1. tetragonal Ti4TaRh3 (space group P4/mmm), lattice parameters set to Ti4TaCu3 values: DFT-PBEsol softest optical mode frequency at q = 0 (negative if unstable) 53.55 1/cm
2. CsAlSe3 (space group Cc), +1.6% biaxial strain in the (001) plane, other dimensions held: PET-OMAD-S (machine-learned potential) softest optical mode frequency at q = 0 (negative if unstable) 24.66 1/cm
3. monoclinic GeSi7 (space group Cm), lattice parameters set to SnSi7 values: DFT-r2SCAN softest optical mode frequency at q = 0 (negative if unstable) 108.5 1/cm
4. rhombohedral Sr2Au3Ge (space group R-3m): DFT-HSE06 softest optical mode frequency at q = 0 (negative if unstable) 31.62 1/cm
5. rhombohedral SrBi2HfO6 (space group R3), at 6 GPa: SevenNet-l3i5 (machine-learned potential) softest optical mode frequency at q = 0 (negative if unstable) 92.35 1/cm
6. trigonal Mg2Y3Sn (space group P-3m1): DFT-PBEsol softest optical mode frequency at q = 0 (negative if unstable) 75.79 1/cm, 300 K lattice-scattering resistivity in the basal plane 66.67 micro-ohm cm, e-ph resistivity at 300 K (I ∥ c) 37.44 micro-ohm cm, electron-phonon coupling strength λ 0.287, electron mean free path at 300 K 5.567 nm
7. monoclinic Pb2Sn2S3Se (space group Cm): SevenNet-l3i5 (machine-learned potential) softest optical mode frequency at q = 0 (negative if unstable) -28.39 1/cm
8. rhombohedral Mg2HgZn2Te5 (space group R3m), at 2 GPa: PET-OMAD-S (machine-learned potential) softest optical mode frequency at q = 0 (negative if unstable) 10.40 1/cm
9. rhombohedral Ca2CuO2Br (space group R-3m): PET-OMAD-S+D3(BJ) (machine-learned potential) softest optical mode frequency at q = 0 (negative if unstable) 88.87 1/cm, mean phonon thermal conductivity κph at a temperature of 300 K 5.807 W/mK, basal-plane (⊥ c) lattice thermal conductivity at T = 300 K 6.014 W/mK, κL,c(300 K) 5.394 W/mK, direction-averaged lattice contribution to the thermal conductivity at 300 K with every element isotopically pure 5.886 W/mK
10. hexagonal RbYS2 (space group P63/mmc), +2.25% equibiaxial strain in (10-10): PET-OMat-S (machine-learned potential) softest optical mode frequency at q = 0 (negative if unstable) 38.27 1/cm
11. SeP2O6F2 (space group P-3): SevenNet-l3i5+D3(BJ) (machine-learned potential) softest optical mode frequency at q = 0 (negative if unstable) -112.7 1/cm
12. O1-NiO2, -1.6% [1-100] uniaxial strain: rVV10 (remark: doubtful: it relaxed to a cell whose proportions differ from the given one's by over 8%) softest optical mode frequency at q = 0 (negative if unstable) 468.9 1/cm
13. cubic Sr3ZnO (space group Pm-3m): DFT-HSE06 softest optical mode frequency at q = 0 (negative if unstable) 69.76 1/cm
14. orthorhombic PbGe2S2Se (space group Cmc21), lattice parameters set to PbSn2S2Se values: DFT-PBEsol softest optical mode frequency at q = 0 (negative if unstable) 35.24 1/cm
15. triclinic Re2As3P5 (space group P1): DFT-PBEsol softest optical mode frequency at q = 0 (negative if unstable) 106.8 1/cm
16. Ni4MgSb (space group C2/m), on the lattice of Ni4ZnSb: DFT-r2SCAN softest optical mode frequency at q = 0 (negative if unstable) 30.50 1/cm